Within HSE06 with spin–orbit coupling, the junction between AlN and Al₀.₇₅Ga₀.₂₅N, strained to Al₀.₇₅Ga₀.₂₅N (0001) is found to have a CBM of Al₀.₇₅Ga₀.₂₅N relative to AlN of -0.450 eV, a computed Eg(AlN) of 5.496 eV and a computed Eg(Al₀.₇₅Ga₀.₂₅N) of 4.920 eV.
Within a dielectric-dependent hybrid with spin–orbit coupling, the junction between BiGaO₃ and CaTiO₃, strained to SrTiO₃ (001) (remark: this method failed a lab check: barrier for electrons) is found to have a CBM of CaTiO₃ relative to BiGaO₃ of -0.264 eV.
Within HSE06 with spin–orbit coupling, the junction between Hg₀.₃₇₅Zn₀.₆₂₅S₀.₈₇₅Se₀.₁₂₅ and Hg₀.₁₈₇₅Zn₀.₅Mg₀.₃₁₂₅S, strained to GaAs (001) is found to have a CBM of Hg₀.₁₈₇₅Zn₀.₅Mg₀.₃₁₂₅S relative to Hg₀.₃₇₅Zn₀.₆₂₅S₀.₈₇₅Se₀.₁₂₅ of 0.475 eV, a VBM of Hg₀.₃₇₅Zn₀.₆₂₅S₀.₈₇₅Se₀.₁₂₅ relative to Hg₀.₁₈₇₅Zn₀.₅Mg₀.₃₁₂₅S of 0.456 eV, a computed Eg(Hg₀.₃₇₅Zn₀.₆₂₅S₀.₈₇₅Se₀.₁₂₅) of 1.731 eV and a computed Eg(Hg₀.₁₈₇₅Zn₀.₅Mg₀.₃₁₂₅S) of 2.662 eV.
Within HSE06 with spin–orbit coupling, the junction between In₀.₃₁₂₅Al₀.₅Ga₀.₁₈₇₅As and Al₀.₀₆₂₅Ga₀.₉₃₇₅As₀.₇₅P₀.₂₅, strained to GaAs (001) is found to have a CBM of Al₀.₀₆₂₅Ga₀.₉₃₇₅As₀.₇₅P₀.₂₅ relative to In₀.₃₁₂₅Al₀.₅Ga₀.₁₈₇₅As of -0.042 eV, a VBM of In₀.₃₁₂₅Al₀.₅Ga₀.₁₈₇₅As relative to Al₀.₀₆₂₅Ga₀.₉₃₇₅As₀.₇₅P₀.₂₅ of -0.049 eV, a computed Eg(In₀.₃₁₂₅Al₀.₅Ga₀.₁₈₇₅As) of 1.659 eV and a computed Eg(Al₀.₀₆₂₅Ga₀.₉₃₇₅As₀.₇₅P₀.₂₅) of 1.568 eV.
Within HSE06 with spin–orbit coupling, the junction between In₀.₃₇₅Ga₀.₆₂₅As₀.₅Sb₀.₅ and In₀.₃₇₅Ga₀.₆₂₅Sb, strained to GaSb (110) is found to have a CBM of In₀.₃₇₅Ga₀.₆₂₅Sb relative to In₀.₃₇₅Ga₀.₆₂₅As₀.₅Sb₀.₅ of 0.547 eV and a computed Eg(In₀.₃₇₅Ga₀.₆₂₅As₀.₅Sb₀.₅) of 0.194 eV.
Within HSE06 with spin–orbit coupling, the junction between In₀.₆₈₇₅Ga₀.₃₁₂₅As and InAs₀.₃₁₂₅P₀.₆₈₇₅, strained to AlAs₀.₅Sb₀.₅ (001) is found to have a CBM of InAs₀.₃₁₂₅P₀.₆₈₇₅ relative to In₀.₆₈₇₅Ga₀.₃₁₂₅As of 0.269 eV, a VBM of In₀.₆₈₇₅Ga₀.₃₁₂₅As relative to InAs₀.₃₁₂₅P₀.₆₈₇₅ of 0.277 eV, a computed Eg(In₀.₆₈₇₅Ga₀.₃₁₂₅As) of 0.468 eV and a computed Eg(InAs₀.₃₁₂₅P₀.₆₈₇₅) of 1.014 eV.
ZnS0.0625Se0.9375/Ge on GaAs(110) was studied in HSE06 with spin–orbit coupling (remark: this method failed a lab check: barrier for electrons), where its CBM of Ge relative to ZnS₀.₀₆₂₅Se₀.₉₃₇₅ equals -0.038 eV.
Within HSE06 with spin–orbit coupling, the junction between In₀.₁₂₅Al₀.₈₇₅As₀.₀₆₂₅P₀.₉₃₇₅ and Al₀.₃₇₅Ga₀.₆₂₅As₀.₉₃₇₅Sb₀.₀₆₂₅, strained to GaAs (001) is found to have a CBM of Al₀.₃₇₅Ga₀.₆₂₅As₀.₉₃₇₅Sb₀.₀₆₂₅ relative to In₀.₁₂₅Al₀.₈₇₅As₀.₀₆₂₅P₀.₉₃₇₅ of 0.481 eV, a VBM of In₀.₁₂₅Al₀.₈₇₅As₀.₀₆₂₅P₀.₉₃₇₅ relative to Al₀.₃₇₅Ga₀.₆₂₅As₀.₉₃₇₅Sb₀.₀₆₂₅ of -0.776 eV, a computed Eg(In₀.₁₂₅Al₀.₈₇₅As₀.₀₆₂₅P₀.₉₃₇₅) of 1.947 eV and a computed Eg(Al₀.₃₇₅Ga₀.₆₂₅As₀.₉₃₇₅Sb₀.₀₆₂₅) of 1.652 eV.